formula; symmetry; system; theory; remark; result
asymmetric 51.7° grain boundary (6 -8 5)/(2 0 -1) (Σ25) in CsCl-type RuAl; -; -; GGA-PBEsol; not checked against measurements; EGB 1.69 J/m2
Mo(CH3C(O)CHC(CH2)O) on the Mo(111) surface; -; -; rev-vdW-DF2; -; "shortest Mo-Mo bond length at the adsorbate/surface interface 2.44 angstrom; shortest adsorbate-to-substrate C–Mo bond distance 2.27 angstrom; shortest adsorbate-to-substrate O–Mo bond distance 2.12 angstrom; shortest adsorbate-to-substrate H–Mo bond distance 2.09 angstrom; Mo–C bond distance in the adsorbate 2.42 angstrom; max. C-C bond length (adsorbate) 1.51 angstrom"
wurtzite Al0.75Sc0.25N with Ga on 8.33% of the cation sites; -; (0001) film at -1% biaxial strain, one quasi-random Al32Sc12Ga4N48 cell; r²SCAN+rVV10; -; "volumetric mass density 3.639 g/cc; effective IR-active phonon frequency for E ⊥ c 628 1/cm; ω_eff,∥ of the polar phonons (∥ c) 535 1/cm"
LuRu3B2; P6/mmm; -; r²SCAN; "not checked against measurements; the phonons aren't converged; the lattice has imaginary phonons at 295 K in one or more functionals"; "product of bulk resistivity and electron mean free path for current along a, with constant mean free path 13.3 ×10⁻¹⁶ Ω m²; product of bulk resistivity and electron mean free path for current along c, with constant mean free path 8.43 ×10⁻¹⁶ Ω m²; directionally averaged resistivity–mean free path product, constant-λ approximation 11.2 ×10⁻¹⁶ Ω m²"
amorphous In2O3; -; "In atom (bonded to 5 O and 1 H; to 6 O without the defect; 1.96 Å from the defect) at an O vacancy holding one H (charge -1; as H on metal; the missing O was bonded to 3 In; nearest metals In at 1.4 Å, In at 1.9 Å, In at 2.3 Å, In at 3.1 Å and In at 3.8 Å)"; LAK on r²SCAN geometries; "such values missed their lab check, which had only other elements; a learned potential made the glass; metals trap two of the electrons, and in HSE06 such forms are almost never as stable as charge +1"; indium-115 quadrupolar coupling C_Q 290 MHz
amorphous In-Ga-Zn oxide (In:Ga:Zn = 4:1:1); -; "O atom (bonded to 4 In; 3.76 Å from the defect) at interstitial H (charge -1; as a hydroxyl; nearest metals In at 2.6 Å, In at 2.6 Å, Zn at 2.7 Å, In at 2.8 Å and In at 2.8 Å)"; r²SCAN; "not checked against measurements; a learned potential made the glass; metals trap two of the electrons, and in HSE06 such forms are almost never as stable as charge +1; without the cell's charged background, about 0.2 eV higher per unit of positive charge; with the core hole its sign may differ"; "O 1s binding energy shift in the initial-state approximation, relative to the O mean in the pristine film -0.01 eV; O 1s BE shift (initial state only, same atom, defective minus pristine) 0.15 eV"
subsurface interstitial N under the Si-terminated tetragonal MoSi2(112) surface; -; the most weakly bound atom of an adsorbed layer of 4.8 N atoms/nm² (4 per cell), with the others left on the surface, most stable site 2.15 to 4.3 Å deep; rev-vdW-DF2; this method missed its lab check on pure metals; relative energy (on-surface nitrogen taken as zero) 2.64 eV
atomic F adsorbed on Si-terminated C49-TiSi2(021) (axes a < c < b); -; -; detailed balance with unit sticking on optB88-vdW//rev-vdW-DF2; the same calculation in rev-vdW-DF2 missed its lab check on binding energies; "log10 of the rate constant for desorption in s⁻¹ at 200 °C -40.1; log10 of the rate constant for desorption in s⁻¹ at 300 °C -30.5; log10 of the rate constant for desorption in s⁻¹ at 400 °C -23.8"
gaseous BCl2(NH3); -; name: amminedichloroboron; binary-encounter-Bethe (BEB) theory on Hartree-Fock orbitals with an ωB97M-V threshold; not checked against measurements; "electron-impact ionisation rate coefficient for Maxwellian electrons at kT = 2 eV 8e-16 m³/s; electron-impact ionisation rate coefficient for Maxwellian electrons at kT = 3 eV 4.2e-15 m³/s; electron-impact ionisation rate coefficient for Maxwellian electrons at kT = 5 eV 2.1e-14 m³/s; electron-impact ionisation rate coefficient for Maxwellian electrons at kT = 10 eV 9.1e-14 m³/s"
gas-phase reaction Zr(NEt2)(OMe)3 → Zr(NHEt)(OMe)3 + C2H4; -; -; transition-state theory on PBE0-D3(BJ); not checked against measurements; "log10 of the HPL rate constant k∞ in s⁻¹ at 200 °C -16.5; log10 of the HPL rate constant k∞ in s⁻¹ at 300 °C -11.2; log10 of the HPL rate constant k∞ in s⁻¹ at 400 °C -7.5"
hexagonal La2O3; P-3m1; Va_O-Va_La, in its lowest form at each charge; HSE; "the supercell may bias an open shell's anisotropy; not checked against measurements"; "dΔE_f/dε for (001) in-plane biaxial strain (positive in tension), q = -2, εF = 0 at the VBM -101 meV/%; rate of change of the formation energy with uniaxial-stress tensile strain along [100], q = -2, Fermi energy at the valence band edge, lowest value over orientations -24 meV/%; formation energy change per unit tensile strain under [100] uniaxial stress, highest value over orientations, q = -2, EF at the valence band maximum -4 meV/%"
amorphous In-Ga-Zn oxide (In:Ga:Zn = 2:1:2); -; In atom (bonded to 6 O at 2.05 to 2.31 Å), defect-free, quenched sample 1; LAK on r²SCAN geometries; "such values missed their lab check, which had only other elements; a learned potential made the glass"; indium-115 quadrupolar coupling C_Q 175 MHz
amorphous SiO2 with 4.1 OH per nm²; -; band of the antisymmetric Si-Cl stretch of Cl bonded to Si (one mode per cell) at the reacting site after the step O-H* + SiHCl3 → O-SiHCl2* + HCl, 1.5 nm² cell; GGA-PBEsol; "one small patch, and a learned potential made the glass; the product may have lower forms"; average length of the bonds undergoing the stretching vibration 2.041 angstrom
Al3Sc; Pm-3m; Va_Al center; RPBE; the same calculation in r2SCAN missed its lab check on diffusion in compounds; E_f,eff (300 °C, stoichiometric composition) 1.08 eV
a (001) superlattice of perovskite SrTiO3 and BaTiO3; -; 2 and 2 cation planes in turn, stress-free, space group Cm, pseudocubic axes a ≤ b; PBEsol on r²SCAN+rVV10 geometries; not checked against measurements; "average BEC of Ti along a 6.70 e; mean titanium dynamical effective charge along the b axis 6.70 e; Born effective charge along c averaged over all Ti ions 6.50 e; average BEC of O along a -3.12 e; mean oxygen dynamical effective charge along the b axis -3.12 e; Born effective charge along c averaged over all O ions -3.06 e"
reaction Ir(MeCp)(cod)* → Ir(cyclo[CCH2CH2CHCHCH2CH2CH])(MeCp)* + H* on Ir(111) precovered with 1.2 (MeCp) per nm²; -; 1.61 nm² cell, cod: 1,5-cyclooctadiene; harmonic transition-state theory on RPBE//rev-vdW-DF2; "the barrier may be too high, as the path starts above the reactants' lowest state; may be too fast, as any rise to the separated fragments isn't counted; the reactant is unbound in this method, so this means little"; "log10 of the forward rate constant in s⁻¹ at 200 °C -11.6; log10 of the forward rate constant in s⁻¹ at 300 °C -7.6; log10 of the forward rate constant in s⁻¹ at 400 °C -4.8"
bare TiN(100); -; "reaction [CH3O]* + Ru(tmm)(CO)3 → [CH3O]Ru(tmm)(CO)2* + CO (Ru(tmm)(CO)3 = tricarbonyl(trimethylenemethane)ruthenium) at a full inhibitor layer of trimethoxy(propyl)silane (bound by Si(nPr)(OMe)3 → SiC5H13O2* + CH3O*; 1.7 per nm²), 1.78 nm² cell"; r²SCAN+rVV10; "not checked against measurements; from a constrained structure, not a true saddle; its electronic state is in doubt; the constraint may raise the top"; reaction barrier from the adsorbed state 2.25 eV
abstraction ZrCl4(g) + SiCl3(g) → ZrCl3(g) + SiCl4(g); -; -; transition-state theory with Eckart tunneling on PBE0-D3(BJ)//ωB97X-D3(BJ); not checked against measurements; "log10(k∞/cm³ molecule⁻¹ s⁻¹) at 100 °C -17.2; log10(k∞/cm³ molecule⁻¹ s⁻¹) at 200 °C -16.7; log10(k∞/cm³ molecule⁻¹ s⁻¹) at 300 °C -16.3; log10(k∞/cm³ molecule⁻¹ s⁻¹) at 400 °C -16.1"
amorphous InGaZnO_x (In/Ga/Zn molar ratio 1/4/1); -; Ga atom (bonded to 5 O at 1.87 to 2.15 Å), defect-free, quenched sample 1; LAK on r²SCAN geometries; "such values missed their lab check; a learned potential made the glass"; NQCC C_Q for Ga-71 14.7 MHz
amorphous InGaZnO4 of low density (4.75 g/cm³); -; "H atom (neighbours In at 1.86 Å (which has 4 O), In at 2.02 Å (5 O); nearest O at 2.77 and 2.82 Å) at an O vacancy holding one H (charge 0; as H on metal; the missing O was bonded to 2 In and 1 Ga; nearest metals Ga at 1.8 Å, In at 2.2 Å, In at 2.4 Å, Ga at 3.3 Å and Zn at 3.3 Å)"; r²SCAN; "not checked against measurements; a learned potential made the glass; it may ionize in a larger cell; this form is never the stable one in HSE06"; "¹H a_iso 53.8 MHz; principal ¹H hyperfine coupling constant of least magnitude 51.0 MHz; intermediate-magnitude principal value of the ¹H hyperfine tensor 51.2 MHz; largest-magnitude principal value of the ¹H hyperfine tensor 59.2 MHz"
amorphous Ga2O3; -; "O atom (bonded to 3 Ga; 3.47 Å from the defect) at interstitial H (charge -1; as a hydroxyl; nearest metals Ga at 2.6 Å, Ga at 2.6 Å, Ga at 2.8 Å, Ga at 2.8 Å and Ga at 2.9 Å)"; r²SCAN; "not checked against measurements; a learned potential made the glass; metals trap two of the electrons, and in HSE06 such forms are almost never as stable as charge +1; without the cell's charged background, about 0.2 eV higher per unit of positive charge; with the core hole its sign may differ"; "O 1s binding energy shift in the initial-state approximation, relative to the O mean in the pristine film 0.11 eV; O 1s BE shift (initial state only, same atom, defective minus pristine) -0.13 eV"
the reaction OSiO* → SiO* + O* on Si-terminated tetragonal WSi2(112); -; -; harmonic transition-state theory on optB88-vdW//rev-vdW-DF2; "the same calculation in rev-vdW-DF2 missed its lab check on barriers; the surface itself rearranges"; "log10 of the forward rate constant in s⁻¹ at 200 °C 5.3; log10 of the forward rate constant in s⁻¹ at 300 °C 6.6; log10 of the forward rate constant in s⁻¹ at 400 °C 7.6; base-10 logarithm of the per-site reverse rate constant in s⁻¹ at 300 °C and unit coverages 11.9"
bare Cu(111); -; "reaction HfCp(NMe2)3 → C11H22HfN3* + H* (by C-H scission; HfCp(NMe2)3 = (cyclopentadienyl)tris(dimethylamido)hafnium) at a full inhibitor layer of CF3COOH (bound by CF3COOH → C2O2F3* + ½ H2; 6.1 per nm²), less one molecule per cell,, 1.48 nm² cell, gas at 10 Pa"; transition-state theory on r²SCAN+rVV10; "not checked against measurements; a product has no bond to the surface, and might desorb; an unconfirmed saddle; assumes that the H is carried off; the adsorbed precursor is ionized, so this holds only at about one per cell; the inhibitors move aside, over an unknown barrier; with estimated vibrations"; "log10 of the net turnover frequency in s⁻¹ at 150 °C, neglecting competing reactions -0.8; log10 of the net turnover frequency in s⁻¹ at 250 °C, neglecting competing reactions -1.1; log10 of the net turnover frequency in s⁻¹ at 350 °C, neglecting competing reactions -1.3"
gaseous Ni(C2Me2)(CO)2; -; name: (2-butyne)dicarbonylnickel; B2GP-PLYP-D3(BJ)//ωB97X-D3(BJ); "not checked against measurements; more diffuse functions might bind the anion more; the ion is at best metastable"; "adiabatic electron affinity Eea -0.26 eV; vertical photodetachment energy of the anion -0.18 eV"